Simulation summary

Task: estimate the LAK result for Al₆Fe (space group Cmcm, no. 63) (r2SCAN-relaxed structure, b < a < c).
Answer: specific Sharvin conductance, (111) plane 0.341 ×10¹⁵ S/m²

Q: What does rev-vdW-DF2 give for atomic I adsorbed on Si-terminated tetragonal MoSi2(112) precovered with 12.1 O per nm² (1.24 nm² cell) (remark: this method missed its lab check on clean surfaces; the surface itself rearranges; the layer has a lower arrangement that the search missed; may include a further rebuilding of the surface)?
A: The E_ads (negative if bound) is -2.23 eV and the shift in adsorption energy vs. the clean surface (positive if weaker) is 0.49 eV.

Task: estimate the HSE06-D3(BJ)//r2SCAN+rVV10 result for a neutral C atom on N's site in clean GaN(10-10) surface under +3.0% in-plane strain (1.40 nm² slab cell) (remark: r2SCAN+rVV10 missed its lab check).
Answer: segregation energy from the sixth atomic layer to the top atomic layer, negative if favourable -0.88 eV, energy change on moving the atom from the sixth layer to the second layer -0.65 eV, subsurface segregation energy from layer 6 to layer 3, negative if favored -0.45 eV and E(layer 4) − E(layer 6) 0.12 eV

Task: estimate the HSE06 on r2SCAN+rVV10 geometries result for polar o-Hf₀.₅Zr₀.₅O₂ co-doped on the cation sublattice with Sc (12.5%) and Nb (12.5%) (0 GPa, one Hf₁₂Zr₁₂Sc₄Nb₄O₆₄ quasirandom supercell, spatially uniform +P to −P switching, tetragonal pathway) (remark: not checked against measurements).
Answer: energy barrier to polarisation reversal, ΔEb 48.0 meV per formula unit

Task: estimate the HSE06-D3(BJ)//r2SCAN+rVV10 result for a neutral Sn atom on Ga's site in GaN(0001)-(2×2)-Ga_ad, clean surface (1.05 nm² slab cell) (remark: r2SCAN+rVV10 missed its lab check; includes a rearrangement of the surface; the polar slab has an unscreened field).
Answer: segregation energy from the fifth atomic layer to an adatom's place (negative if favourable) -3.35 eV

Task: estimate the r²SCAN result for an In atom (with a share of the trapped electrons; neighbours O at 2.16, 2.18, 2.20 and 2.29 Å; nearest metal Ga at 2.64 Å; 2.96 Å from the defect) at interstitial H (charge -1; as a hydroxyl; nearest metals Zn at 2.7 Å, In at 2.8 Å, Ga at 2.8 Å, In at 3.0 Å and Zn at 3.1 Å) in amorphous InGaZnO4 of low density (5.24 g/cm³) (remark: a learned potential made the glass; metals trap two of the electrons, and in HSE06 such forms are almost never as stable as charge +1; includes a lasting rearrangement of the glass).
Answer: excess s-electron population in the atomic sphere over that of the same atom in the absence of the defect 0.09

Q: What does detailed balance with unit sticking on r2SCAN+rVV10//rev-vdW-DF2 give for Al(CH₃)₂F on Al-terminated γ-TiAl(110) (remark: the same calculation in rev-vdW-DF2 missed its lab check on binding energies; the slab's lower magnetic state isn't used)?
A: The base-10 logarithm of the desorption rate constant in s⁻¹ at 200 °C is 1.1, the base-10 logarithm of the desorption rate constant in s⁻¹ at 300 °C is 4.1 and the base-10 logarithm of the desorption rate constant in s⁻¹ at 400 °C is 6.1.

Task: estimate the RPBE result for a 5-atom Mo cluster on bare C54-TiSi2(001) (prior to any reaction with the substrate) (remark: the same calculation in r2SCAN+rVV10 missed its lab check; rests on an intact structure that is metastable against reacting with the surface; the thin slab distorts; the surface is metastable, as it has a lower form).
Answer: energy of the heaped or upright form less the flat-lying form -0.39 eV

Q: What does r2SCAN with spin–orbit coupling + Boltzmann transport give for ThCr2Si2-type Ir₂Si₂Y (remark: the same calculation in r2SCAN missed its lab check)?
A: The ρph along the a axis at 373 K is 33.4 μΩ·cm, the c-axis phonon-limited resistivity at 373 K is 15.0 μΩ·cm and the orientationally averaged phonon-limited resistivity at 373 K is 23.7 μΩ·cm.

Task: estimate the r2SCAN+rVV10//rev-vdW-DF2 result for the reaction Ru(MeCp)* → Ru* + (MeCp)* on Ru(0001) (remark: the same calculation in rev-vdW-DF2 missed its lab check; DFT didn't follow the whole path).
Answer: transition-state energy relative to the adsorbed reactant 0.81 eV

Task: estimate the LAK on r2SCAN geometries result for an O atom (bonded to 1 Ga and 3 Zn; 3.16 Å from the defect) at an O vacancy (charge +2; the missing O was bonded to 1 In, 1 Ga and 1 Zn; nearest metals Zn at 2.4 Å, In at 2.5 Å, Ga at 2.8 Å, Zn at 3.1 Å and Zn at 3.3 Å) in amorphous indium gallium zinc oxide with an atomic ratio of In:Ga:Zn = 1:3:2 (remark: such values missed their lab check; a learned potential made the glass).
Answer: C_Q (e²qQ/h) of ¹⁷O 2.69 MHz

Task: estimate the ωB97M-V/C-PCM//B3LYP-D4 result for V-O bond breaking by acid hydrolysis (H₃O⁺, aqueous) in the VO(OH)₂-OVO(OH)₂ cluster model of V₂O₅ (hydrolysis in 1 M etchant with 3 extra explicit solvent waters) (remark: this method missed its lab check; probably too high, as the hydronium must stay beside the bond; the metal has fewer neighbors than in many solids, so may react far more easily than its film; the metal may hold too few waters; ωB97M-V's barriers on metals are below measured ones; forms with a further bridge, which can be much lower, were left out).
Answer: ΔG‡(25 °C, largest rise from reactants or any earlier minimum) 83.7 kJ mol⁻¹ and log10 of the per-bond transition state theory rate in s⁻¹ at 25 °C in 1 M etchant -1.9

Task: estimate the harmonic transition-state theory on rev-vdW-DF2 result for MoO₂Br₂* + H* → MoO₂Br* + HBr* on Mo(110) (5.3 H/nm² precoverage) (simulation cell of 1.12 nm² in the surface plane) (remark: this method missed its lab check on clean surfaces' barriers; it may split as it lands; no saddle, and the path may rise further; may be too fast, as any rise to the separated fragments isn't counted).
Answer: log10 k_fwd (s⁻¹ per site, unit coverages) at 200 °C -12.3, log10 k_fwd (s⁻¹ per site, unit coverages) at 300 °C -7.7 and log10 k_fwd (s⁻¹ per site, unit coverages) at 400 °C -4.5

Task: estimate the HSE06 ΔSCF result for an In atom (bonded to 4 O at 1.96 to 2.17 Å; 6.1 Å from the defect's centre; 0.3 Å into the amorphous SiO2 from the interface) at an O vacancy with added N (charge +4; spin moment 1 μB; 0.4 Å into the amorphous SiO2 from the interface) in a stack of bilayer of a-SiO₂ on top of a-InGaZnO₄ (remark: atoms' shifts narrowly missed their lab check; one small model of the interface; the mean of any spin-split line; includes a wider rearrangement of the stack; atoms move off their sites; the passivant doesn't stay bonded at the defect).
Answer: In 3d binding energy shift with respect to the same atom without the defect 1.69 eV

Task: estimate the PBEsol + transition-state theory with r2SCAN vibrations result for the Ca surface vacancy on CrB-structured CaSi(010) with Ca termination (unreconstructed, termination with the lowest surface energy) (remark: the same calculation in r2SCAN missed its lab check on pure metals' adatoms).
Answer: lg D_defect (D in cm²/s, 300 °C, along [001]) -13.7, log10 surface mass diffusivity δD [cm³/s], stoichiometric crystal, [001] direction, 100 °C -40.7, log10 surface mass diffusivity δD [cm³/s], stoichiometric crystal, [001] direction, 300 °C -29.7 and log10 surface mass diffusivity δD [cm³/s], stoichiometric crystal, [001] direction, 400 °C -26.7

Task: estimate the unimolecular rate theory on ωB97M(2)//PBE0-D3(BJ) result for gaseous CH3C(CH3)NH (10 Pa partial pressure, N₂ buffer gas at 100 Pa) (remark: the same calculation in ωB97M-V missed its lab check on main-group rates; faster routes may be missing).
Answer: log10(k_max / s⁻¹) for total one-step unimolecular decomposition at 100 °C, with k_max an upper bound -33.7, log10(k_max / s⁻¹) for total one-step unimolecular decomposition at 200 °C, with k_max an upper bound -22.6, log10(k_max / s⁻¹) for total one-step unimolecular decomposition at 300 °C, with k_max an upper bound -15.4, log10(k_max / s⁻¹) for total one-step unimolecular decomposition at 400 °C, with k_max an upper bound -10.3 and temperature for an upper-limit total one-step unimolecular decomposition rate of 0.01 s⁻¹ 675 °C